First-principles data

formula & symmetry & system & theory & result \\
\hline
ReBa$_{2}$H$_{7}$ & Cm & -0.8% biaxial strain in the (001) plane & r2SCAN & strain energy E$_{s}$ 0.462 meV/atom; mean in-plane stress σ$_{∥}$ (positive = tensile) -0.634 GPa \\
RhNaCs$_{2}$F$_{6}$ & Fm-3m & +4.5% biaxial strain in the (001) plane, other dimensions held & CHGNet 0.3.0 (machine-learned potential) & strain energy E$_{s}$ 12.53 meV/atom; mean in-plane stress σ$_{∥}$ (positive = tensile) 2.308 GPa \\
ordered In$_{0.5}$Al$_{0.5}$P$_{0.5}$Sb$_{0.5}$ & R3m & +2.4% uniaxial strain along [1-100] & MACE-MPA-0 (machine-learned potential) & strain energy E$_{s}$ 2.933 meV/atom; σ (uniaxial, tension positive) 1.425 GPa \\
open-framework Si (Si24) & - & -0.5% biaxial strain in the (010) plane & LDA & strain energy E$_{s}$ 0.586 meV/atom; mean in-plane stress σ$_{∥}$ (positive = tensile) -0.889 GPa \\
NaLiCdTiO4 & I-4 & -3% biaxial strain in the (001) plane & PBEsol & strain energy E$_{s}$ 3.859 meV/atom; mean in-plane stress σ$_{∥}$ (positive = tensile) -1.622 GPa \\
GeSi7 & Pmm2 & +3% uniaxial strain along [001], other dimensions held & Tersoff (force field) & strain energy E$_{s}$ 7.866 meV/atom; σ (uniaxial, tension positive) 4.082 GPa \\
cubic perovskite SrSiO$_{3}$ & - & -2.4% uniaxial strain along [110] & PBEsol & strain energy E$_{s}$ 7.729 meV/atom; σ (uniaxial, tension positive) -10.41 GPa \\
β-PbO$_{2}$ & - & -2.4% biaxial strain in the (100) plane & PBEsol & strain energy E$_{s}$ 5.972 meV/atom; mean in-plane stress σ$_{∥}$ (positive = tensile) -2.985 GPa \\
ZrZnF$_{6}$ & R-3 & -0.8% uniaxial strain along [0001] & PET-OMAD-S (machine-learned potential) & strain energy E$_{s}$ 0.338 meV/atom; σ (uniaxial, tension positive) -0.366 GPa \\
zinc-blende CdS & F-43m & -2% uniaxial strain along [001] & Stillinger-Weber (force field) & strain energy E$_{s}$ 2.770 meV/atom; σ (uniaxial, tension positive) -1.775 GPa \\
VLiTe$_{2}$ & P6$_{3}$/mmc & +1% biaxial strain in the (0001) plane & LDA & strain energy E$_{s}$ 1.558 meV/atom; mean in-plane stress σ$_{∥}$ (positive = tensile) 1.225 GPa \\
Ga$_{2}$Ru & Fddd & -1% biaxial strain in the (100) plane & PET-OMAD-S (machine-learned potential) & strain energy E$_{s}$ 3.146 meV/atom; mean in-plane stress σ$_{∥}$ (positive = tensile) -3.685 GPa \\
Al$_{2}$In$_{4}$PSb$_{5}$ & P3m1 & +3% biaxial strain in the (0001) plane & PBEsol & strain energy E$_{s}$ 16.52 meV/atom; mean in-plane stress σ$_{∥}$ (positive = tensile) 2.709 GPa \\
Al$_{3}$Ga$_{2}$InAs$_{6}$ & P3m1 & +3% biaxial strain in the (0001) plane & PET-OMAD-S+D3(BJ) (machine-learned potential) & strain energy E$_{s}$ 18.17 meV/atom; mean in-plane stress σ$_{∥}$ (positive = tensile) 3.994 GPa \\
ordered In$_{0.5}$Al$_{0.5}$P$_{0.5}$As$_{0.5}$ & Pmm2 & -0.75% uniaxial strain along [001] & r2SCAN & strain energy E$_{s}$ 0.285 meV/atom; σ (uniaxial, tension positive) -0.497 GPa \\
NaK$_{2}$H$_{2}$F & Cm & +1.2% biaxial strain in the (001) plane & PBEsol & strain energy E$_{s}$ 0.740 meV/atom; mean in-plane stress σ$_{∥}$ (positive = tensile) 0.533 GPa \\
Al$_{3}$YO$_{6}$ & R3 & +0.75% uniaxial strain along [0001] & r2SCAN & strain energy E$_{s}$ 0.506 meV/atom; σ (uniaxial, tension positive) 2.236 GPa \\
AgLaOSe & P4/nmm & +1% uniaxial strain along [001] & vdW-DF2 & strain energy E$_{s}$ 0.354 meV/atom; σ (uniaxial, tension positive) 0.540 GPa \\
SrNiTeO6 & P312 & +1.2% biaxial strain in the (0001) plane & r2SCAN & strain energy E$_{s}$ 3.297 meV/atom; mean in-plane stress σ$_{∥}$ (positive = tensile) 3.297 GPa \\
GaSb & - & +2.4% biaxial strain in the (111) plane, other dimensions held & PET-OMat-S (machine-learned potential) & strain energy E$_{s}$ 11.22 meV/atom; mean in-plane stress σ$_{∥}$ (positive = tensile) 2.299 GPa \\
ordered PbGeS$_{0.5}$Te$_{1.5}$ & R3m & +3.6% biaxial strain in the (0001) plane & PET-OMat-S (machine-learned potential) & strain energy E$_{s}$ 13.07 meV/atom; mean in-plane stress σ$_{∥}$ (positive = tensile) 1.909 GPa \\
Ga$_{3}$AgAs$_{2}$Se$_{2}$ & P-4m2 & +2.4% biaxial strain in the (110) plane & PBEsol & strain energy E$_{s}$ 6.486 meV/atom; mean in-plane stress σ$_{∥}$ (positive = tensile) 1.833 GPa \\
ordered ZnS$_{0.5}$Te$_{0.5}$ & P-4m2 & +0.8% uniaxial strain along [001] & PBEsol & strain energy E$_{s}$ 0.141 meV/atom; σ (uniaxial, tension positive) 0.394 GPa \\
TaZr$_{3}$C$_{2}$N$_{2}$ & R-3m & +1.5% biaxial strain in the (0001) plane & PET-OMat-S (machine-learned potential) & strain energy E$_{s}$ 7.491 meV/atom; mean in-plane stress σ$_{∥}$ (positive = tensile) 6.527 GPa \\